Simulation summary

GGA-PBE gives neutral interstitial Li (Liᵢ) in delafossite ScCuO₂ [#166] (28-atom cell, from the pure elements) (remark: doubtful: it includes the strain energy of another functional's geometry) a formation energy of 0.52 eV.

PET-OMAD-S (machine-learned potential) predicts that a neutral S-on-Se antisite (next to 3 Nb) in WNbS2Se2 [P3m1] (24-atom cell, from the pure elements) (remark: doubtful: it includes the strain energy of another functional's geometry) has a formation energy of -0.45 eV.